Relaxed structures from a DFT study of B on N's site at the perfect screw dislocation in BN (F-43m)

They can include metastable forms and reference structures, such as a clean host or a free molecule. Learned potentials proposed many of the starting structures, and made any amorphous part.

The defect in the dipole's cell (B289N287), relaxed in r2SCAN:
576
Lattice="13.5706 -12.5353 1.2763 13.1723 12.5353 -1.2763 0 0 10.2107" pbc="T T T"
B 9.372 6.506 -0.49
N 9.372 8.056 -0.473
N 10.877 3.891 -0.36
N 16.783 6.029 -0.356
B 18.264 6.555 -0.428
B 10.846 8.592 -0.362
N 15.315 3.933 -0.274
B 12.35 4.426 -0.319
B 16.785 4.471 -0.325
N 12.342 5.994 -0.349
B 13.817 6.527 -0.319
N 13.809 8.091 -0.296
B 15.282 8.624 -0.283
N 10.845 10.144 -0.28
N 13.872 1.826 -0.156
B 15.326 2.369 -0.19
N 15.265 10.19 -0.204
B 12.302 10.687 -0.183
N 12.473 -0.289 0.031
N 16.859 -0.234 0.023
B 9.506 0.194 0.01
B 25.087 0.238 0.018
B 2.749 0.286 0.028
B 13.911 0.256 -0.017
B 16.915 -1.807 0.19
N 8.153 -0.386 0.247
B 7.05 0.387 0.244
N 2.716 1.854 0.173
N 11.046 -2.4 0.255
B 4.164 2.399 0.253
N 4.163 3.954 0.341
N 9.574 -4.485 0.46
B 19.943 -3.896 0.501
N 19.937 -2.333 0.451
B 8.085 -1.86 0.483
N 7.132 1.865 0.505
B 22.024 2.353 0.513
N 22.006 3.913 0.543
B 5.639 4.476 0.456
B 7.129 6.535 0.595
B 6.576 -3.901 0.769
N 6.574 -2.338 0.816
B 21.449 -1.851 0.781
N 20.495 1.873 0.791
B 8.649 2.332 0.789
N 8.64 3.894 0.758
B 19.008 4.478 0.83
N 10.119 5.973 0.833
N 19.012 6.029 0.804
N 5.088 -4.421 0.866
N 17.529 3.954 0.942
B 10.127 4.413 0.857
B 11.599 6.504 0.906
B 16.038 6.545 0.941
N 11.595 8.062 0.927
N 21.522 -0.382 1.038
B 20.418 0.391 1.029
B 17.527 2.398 1.031
N 13.1 3.91 0.993
B 14.569 4.448 0.99
N 14.563 6.011 0.961
N 16.031 8.108 0.962
B 13.066 8.601 0.991
B 3.553 -1.808 1.082
N 11.66 1.8 1.077
N 16.075 1.853 1.111
B 13.117 2.342 1.077
N 13.054 10.163 1.072
B 14.511 10.706 1.115
N 25.852 -0.284 1.248
N 10.29 -0.319 1.344
N 14.666 -0.261 1.3
N 3.503 -0.235 1.255
N 19.064 -0.205 1.291
B 11.715 0.225 1.266
B 22.88 0.194 1.28
B 0.55 0.258 1.295
B 4.926 0.322 1.334
B 16.106 0.285 1.253
B 14.704 -1.829 1.432
N 11.863 -10.726 1.491
B 13.325 -10.188 1.483
N 13.25 -2.372 1.471
N 17.684 -2.326 1.544
B 10.298 -1.879 1.528
N 4.91 1.878 1.526
N 13.306 -8.623 1.563
B 14.774 -8.087 1.565
N 14.766 -6.524 1.59
B 11.801 -6.03 1.64
B 16.238 -5.989 1.611
N 11.796 -4.473 1.609
N 16.229 -4.426 1.587
B 13.264 -3.935 1.552
B 17.704 -3.896 1.624
B 19.152 -1.793 1.57
N 22.794 1.789 1.637
B 10.328 -8.113 1.706
N 10.321 -6.557 1.719
N 8.837 -2.42 1.705
B 6.368 2.409 1.707
N 19.212 -6.508 1.753
B 8.829 -3.951 1.779
N 6.388 3.944 1.78
N 20.698 -4.445 1.861
B 7.884 4.438 1.947
B 21.258 4.443 1.895
N 7.882 5.991 1.94
B 7.329 -5.999 1.96
N 7.33 -4.444 1.963
B 22.196 -3.952 2.037
N 22.206 -2.423 2.105
B 19.739 2.409 2.131
N 19.759 3.947 2.061
B 9.372 6.497 2.062
B 18.265 6.554 2.126
N 9.372 8.042 2.079
B 4.337 -3.898 2.201
B 5.789 -1.797 2.25
N 9.428 1.779 2.225
N 10.877 3.888 2.194
B 12.351 4.423 2.236
B 16.786 4.47 2.228
N 12.344 5.986 2.208
N 16.783 6.029 2.198
B 13.818 6.523 2.236
B 10.851 8.57 2.189
N 4.319 -2.328 2.28
B 23.669 -1.882 2.277
N 18.277 1.878 2.311
B 10.894 2.318 2.277
N 15.316 3.933 2.28
N 13.812 8.086 2.26
B 15.283 8.622 2.27
N 10.849 10.119 2.267
N 15.267 10.188 2.349
N 13.872 1.826 2.397
B 15.327 2.369 2.363
B 12.308 10.676 2.37
N 1.304 -0.262 2.529
N 23.667 -0.321 2.486
N 5.701 -0.208 2.533
B 13.912 0.256 2.536
B 18.291 0.322 2.494
N 12.473 -0.289 2.584
N 16.865 -0.235 2.575
B 9.506 0.194 2.563
B 25.095 0.225 2.564
B 2.746 0.283 2.577
N 14.078 -10.708 2.715
B 15.533 -10.167 2.748
B 12.5 -1.856 2.724
B 16.917 -1.808 2.742
N 2.711 1.851 2.723
B 11.094 -10.214 2.844
N 15.519 -8.603 2.83
N 14.011 -4.45 2.839
B 15.479 -3.913 2.83
N 11.046 -2.4 2.808
N 15.46 -2.347 2.751
N 8.154 -0.387 2.8
B 7.051 0.386 2.796
B 4.161 2.397 2.805
N 11.079 -8.644 2.92
B 12.554 -8.112 2.872
B 16.987 -8.066 2.882
N 12.546 -6.549 2.894
N 16.983 -6.507 2.91
B 14.019 -6.013 2.866
B 11.05 -3.956 2.897
N 4.161 3.951 2.893
B 9.574 -6.033 3.042
B 18.461 -5.983 2.982
N 9.574 -4.485 3.014
N 18.455 -4.422 2.959
N 19.937 -2.34 3.002
B 8.085 -1.861 3.037
B 5.637 4.473 3.008
B 19.941 -3.904 3.052
N 7.132 1.864 3.057
B 22.027 2.325 3.055
N 22.013 3.889 3.087
B 7.126 6.528 3.147
N 8.082 -6.538 3.172
B 6.576 -3.902 3.323
B 21.447 -1.868 3.318
N 20.502 1.859 3.34
B 8.649 2.331 3.342
N 8.64 3.893 3.312
N 5.088 -4.421 3.42
N 6.574 -2.338 3.369
B 10.127 4.412 3.411
B 19.013 4.471 3.382
N 10.119 5.97 3.387
N 19.014 6.024 3.357
N 13.1 3.909 3.547
N 17.532 3.951 3.495
B 14.569 4.447 3.544
N 14.563 6.011 3.515
B 11.599 6.499 3.461
B 16.038 6.545 3.494
N 11.595 8.056 3.483
N 16.032 8.108 3.516
B 13.067 8.599 3.546
B 3.554 -1.809 3.634
N 21.523 -0.395 3.556
B 20.42 0.38 3.586
N 11.659 1.8 3.63
B 13.117 2.342 3.63
B 17.532 2.396 3.583
N 13.054 10.161 3.626
N 16.078 1.851 3.664
B 14.514 10.706 3.668
N 25.852 -0.294 3.795
N 3.504 -0.236 3.804
B 11.715 0.225 3.818
B 22.881 0.174 3.776
B 0.552 0.253 3.845
B 16.108 0.284 3.805
N 10.29 -0.32 3.896
N 14.667 -0.261 3.852
N 19.068 -0.213 3.852
B 4.927 0.321 3.885
N 11.863 -10.738 4.039
B 13.322 -10.196 4.034
N 13.25 -2.373 4.023
B 14.704 -1.83 3.984
N 13.303 -8.629 4.115
B 14.771 -8.091 4.117
N 14.763 -6.528 4.142
N 16.227 -4.429 4.139
B 13.263 -3.937 4.104
N 17.682 -2.33 4.096
B 10.297 -1.88 4.081
B 19.149 -1.803 4.123
N 4.91 1.878 4.078
B 11.8 -6.035 4.192
B 16.236 -5.992 4.164
N 11.795 -4.476 4.162
B 17.701 -3.901 4.176
N 22.803 1.758 4.176
B 10.33 -8.126 4.255
N 10.321 -6.566 4.271
N 19.209 -6.512 4.306
B 8.829 -3.953 4.332
N 8.836 -2.421 4.258
B 6.368 2.409 4.259
N 6.388 3.944 4.333
N 20.693 -4.455 4.413
B 21.265 4.416 4.45
B 7.332 -6.006 4.513
N 7.331 -4.448 4.517
B 7.883 4.437 4.5
N 7.881 5.991 4.494
B 22.19 -3.968 4.583
N 22.193 -2.443 4.643
N 19.765 3.935 4.614
B 9.371 6.497 4.616
N 9.367 8.046 4.633
B 19.747 2.399 4.689
N 10.877 3.889 4.748
N 16.784 6.028 4.75
B 18.265 6.552 4.677
B 10.847 8.569 4.739
B 4.337 -3.898 4.754
N 4.32 -2.328 4.833
B 23.667 -1.917 4.795
B 5.789 -1.797 4.803
N 9.428 1.779 4.779
B 10.894 2.318 4.83
N 15.316 3.932 4.832
B 12.351 4.424 4.79
B 16.786 4.469 4.78
N 12.343 5.989 4.764
B 13.818 6.525 4.791
N 13.811 8.088 4.815
B 15.283 8.624 4.824
N 10.836 10.127 4.806
N 13.872 1.825 4.949
N 18.282 1.873 4.866
B 15.327 2.368 4.915
N 15.266 10.189 4.903
B 12.31 10.692 4.925
N 23.662 -0.373 4.978
B 18.288 0.317 5.05
N 1.316 -0.262 5.074
N 12.472 -0.29 5.136
N 5.7 -0.207 5.086
N 16.863 -0.237 5.127
B 9.506 0.193 5.116
B 25.103 0.212 5.121
B 2.75 0.283 5.126
B 13.911 0.255 5.088
N 14.078 -10.713 5.266
B 15.532 -10.169 5.3
N 15.459 -2.348 5.303
B 12.499 -1.857 5.276
B 16.916 -1.81 5.295
B 7.05 0.386 5.349
N 2.715 1.852 5.274
B 11.1 -10.228 5.394
N 15.518 -8.605 5.382
B 12.554 -8.118 5.425
B 16.985 -8.068 5.434
N 12.545 -6.553 5.446
B 14.017 -6.016 5.419
N 14.009 -4.452 5.391
B 11.049 -3.959 5.449
B 15.478 -3.915 5.383
N 11.046 -2.402 5.36
N 8.153 -0.387 5.353
B 4.162 2.397 5.357
N 4.162 3.952 5.446
N 11.08 -8.656 5.472
N 16.981 -6.51 5.462
B 18.458 -5.987 5.534
N 18.45 -4.429 5.512
B 9.575 -6.041 5.594
N 9.574 -4.49 5.566
B 19.93 -3.917 5.604
N 19.918 -2.36 5.551
B 8.085 -1.861 5.589
N 7.132 1.864 5.61
B 22.048 2.259 5.625
N 22.026 3.852 5.649
B 5.638 4.474 5.561
N 8.087 -6.555 5.725
B 7.125 6.53 5.702
B 21.403 -1.91 5.844
B 6.577 -3.903 5.875
N 6.574 -2.339 5.922
N 20.513 1.839 5.903
B 8.649 2.332 5.895
N 8.64 3.895 5.865
B 19.011 4.471 5.932
N 10.119 5.976 5.941
N 19.013 6.023 5.907
N 5.088 -4.422 5.972
N 21.463 -0.442 6.041
N 17.531 3.95 6.046
B 10.127 4.414 5.965
B 11.597 6.507 6.016
B 16.038 6.546 6.046
N 11.589 8.075 6.036
B 17.529 2.395 6.136
N 13.1 3.91 6.1
B 14.569 4.447 6.096
N 14.563 6.011 6.068
N 16.032 8.109 6.069
B 13.064 8.609 6.1
B 3.554 -1.807 6.188
B 22.822 -0.036 6.189
B 20.39 0.366 6.159
N 11.659 1.8 6.183
N 16.075 1.851 6.214
B 13.117 2.341 6.183
N 13.049 10.172 6.179
B 14.511 10.712 6.222
N 25.886 -0.287 6.335
N 10.29 -0.32 6.449
N 14.664 -0.262 6.403
N 3.503 -0.235 6.358
N 19.048 -0.22 6.412
B 11.715 0.225 6.371
B 0.564 0.256 6.391
B 4.926 0.322 6.438
B 16.103 0.282 6.357
B 14.702 -1.831 6.536
N 11.865 -10.75 6.593
B 13.326 -10.2 6.588
N 13.248 -2.374 6.575
B 10.297 -1.881 6.633
N 4.91 1.879 6.631
N 13.303 -8.631 6.668
B 14.772 -8.091 6.67
N 14.763 -6.528 6.695
B 11.799 -6.038 6.744
B 16.235 -5.993 6.717
N 11.794 -4.478 6.714
N 16.226 -4.43 6.692
B 13.262 -3.938 6.657
B 17.7 -3.902 6.731
N 17.678 -2.332 6.65
B 19.144 -1.806 6.682
B 10.332 -8.137 6.809
N 10.32 -6.572 6.823
N 8.837 -2.422 6.81
N 22.855 1.693 6.787
B 6.368 2.41 6.812
N 19.209 -6.511 6.859
B 8.829 -3.954 6.884
N 6.39 3.946 6.886
N 20.69 -4.453 6.966
B 21.258 4.427 6.998
N 7.883 5.998 7.046
B 7.332 -6.007 7.062
N 7.331 -4.449 7.067
B 22.18 -3.962 7.139
B 7.885 4.441 7.053
N 22.169 -2.428 7.192
B 19.735 2.408 7.245
N 19.758 3.941 7.162
B 9.373 6.507 7.169
B 18.265 6.553 7.229
N 9.368 8.064 7.183
B 4.337 -3.898 7.306
B 23.596 -1.911 7.268
N 9.428 1.78 7.331
N 10.877 3.891 7.3
B 12.351 4.426 7.342
B 16.785 4.47 7.332
N 12.342 5.993 7.314
N 16.784 6.029 7.302
B 13.818 6.527 7.342
B 10.833 8.609 7.282
N 10.811 10.231 7.344
N 4.319 -2.327 7.386
B 5.789 -1.796 7.355
N 18.272 1.875 7.415
B 10.894 2.318 7.383
N 15.315 3.933 7.384
N 13.81 8.091 7.365
B 15.282 8.626 7.376
N 13.872 1.825 7.501
B 15.326 2.368 7.467
N 15.265 10.191 7.456
B 12.296 10.721 7.467
N 1.311 -0.258 7.635
N 5.7 -0.207 7.639
B 23.619 -0.025 7.647
B 13.911 0.255 7.64
B 18.271 0.315 7.607
N 12.472 -0.29 7.689
N 16.85 -0.237 7.678
B 9.506 0.194 7.668
B 2.747 0.286 7.683
B 25.173 0.291 7.684
N 14.089 -10.705 7.817
B 12.499 -1.857 7.829
B 16.911 -1.81 7.848
N 2.715 1.854 7.829
B 15.536 -10.165 7.851
N 15.522 -8.6 7.935
N 14.009 -4.451 7.944
B 15.477 -3.914 7.936
N 11.046 -2.401 7.913
N 15.456 -2.348 7.856
N 8.153 -0.387 7.905
B 7.05 0.387 7.902
B 4.163 2.399 7.91
B 11.131 -10.231 7.96
N 11.08 -8.655 8.026
B 12.559 -8.113 7.979
B 16.988 -8.064 7.987
N 12.545 -6.55 7.999
N 16.984 -6.506 8.015
B 14.019 -6.013 7.972
B 11.049 -3.958 8.001
N 4.164 3.955 7.999
B 9.574 -6.039 8.143
B 18.462 -5.981 8.088
N 9.574 -4.489 8.117
N 18.454 -4.42 8.066
N 19.931 -2.335 8.108
B 8.085 -1.861 8.141
B 5.639 4.477 8.114
B 19.939 -3.9 8.161
N 7.132 1.865 8.163
B 21.997 2.341 8.218
N 22.009 3.894 8.192
N 8.085 -6.549 8.271
B 7.129 6.538 8.254
B 6.576 -3.903 8.426
B 21.44 -1.839 8.448
B 8.65 2.333 8.448
N 8.641 3.897 8.417
N 5.088 -4.421 8.524
N 6.574 -2.338 8.474
N 20.483 1.878 8.458
B 10.128 4.416 8.516
B 19.008 4.476 8.486
N 10.119 5.98 8.49
N 19.012 6.026 8.459
N 17.529 3.952 8.598
B 14.569 4.448 8.648
N 14.563 6.012 8.619
B 11.595 6.515 8.56
B 16.038 6.546 8.598
N 11.586 8.089 8.578
N 16.032 8.109 8.62
B 13.061 8.614 8.646
B 3.553 -1.806 8.741
N 21.477 -0.374 8.733
B 20.38 0.391 8.689
N 11.66 1.8 8.735
B 13.117 2.342 8.735
B 17.527 2.397 8.688
N 13.1 3.91 8.651
N 13.045 10.175 8.725
N 16.074 1.852 8.768
B 14.509 10.712 8.773
N 25.881 -0.263 8.921
N 3.503 -0.234 8.912
N 19.032 -0.206 8.94
B 11.715 0.225 8.923
B 16.102 0.284 8.91
N 10.29 -0.32 9.001
N 14.664 -0.262 8.958
B 0.563 0.267 8.963
B 4.926 0.323 8.991
B 22.829 0.279 9.023
B 13.347 -10.164 9.149
N 13.249 -2.373 9.128
B 14.702 -1.83 9.09
N 11.919 -10.673 9.159
N 13.32 -8.606 9.223
B 14.78 -8.078 9.223
N 14.769 -6.519 9.248
N 16.229 -4.426 9.245
B 13.263 -3.936 9.21
N 17.679 -2.328 9.202
B 10.298 -1.88 9.186
B 19.143 -1.791 9.227
N 4.911 1.88 9.184
B 11.8 -6.033 9.297
B 16.239 -5.987 9.269
N 11.795 -4.475 9.266
B 17.703 -3.896 9.283
B 10.33 -8.124 9.361
N 10.321 -6.564 9.375
N 19.212 -6.506 9.411
B 8.829 -3.953 9.436
N 8.837 -2.421 9.362
N 22.762 1.835 9.353
B 6.368 2.411 9.365
N 6.39 3.947 9.438
N 20.699 -4.44 9.519
B 7.33 -6.003 9.615
N 7.331 -4.447 9.619
B 7.885 4.441 9.605
B 21.252 4.447 9.559
N 7.883 5.997 9.598
B 22.195 -3.939 9.698
N 19.755 3.952 9.72
N 22.201 -2.407 9.766
B 19.732 2.416 9.796
B 4.337 -3.898 9.858
N 4.319 -2.327 9.938
B 5.789 -1.796 9.908
B 23.651 -1.835 9.941
N 9.428 1.78 9.883
B 10.894 2.319 9.935
N 18.271 1.881 9.969
N 1.313 -0.257 10.193
N 23.649 -0.295 10.196
N 5.7 -0.207 10.191
B 18.282 0.323 10.153
N 14.093 -10.697 10.379
B 15.539 -10.161 10.409
N 15.459 -2.346 10.409
B 12.5 -1.856 10.382
B 11.098 -10.194 10.513
N 15.525 -8.597 10.489
B 12.559 -8.103 10.532
B 16.989 -8.062 10.54
B 14.021 -6.009 10.525
N 14.011 -4.448 10.497
B 15.479 -3.912 10.488
N 11.081 -8.633 10.582
N 12.547 -6.544 10.553
N 16.985 -6.504 10.568
B 18.463 -5.979 10.64
N 18.457 -4.418 10.618
B 11.05 -3.956 10.554
B 9.574 -6.033 10.698
N 8.082 -6.538 10.826
